Simulation summary

Task: estimate the r2SCAN result for Zr4CoRu3 in P4/mmm.
Answer: J$_s$ 0.11 T and spin polarization at the Fermi level 43 %

Q: What does r2SCAN give for ordered Ru$_2$ZnSn$_{0.5}$Ge$_{0.5}$ in P4/mmm, No. 123?
A: The J$_s$ is 0.11 T and the spin polarization at the Fermi level is -38 %.

Q: What does r2SCAN give for the rubidium calcium iridium oxide Rb$_2$CaIrO$_6$ in Fm$\bar{3}$m, No. 225?
A: The J$_s$ is 0.068 T and the spin polarization at the Fermi level is 68 %.

Task: estimate the r2SCAN result for TaVMn$_2$Fe$_2$Ge$_2$ in P$\bar{4}$m2, No. 115.
Answer: J$_s$ 0.89 T and spin polarization at the Fermi level -21 %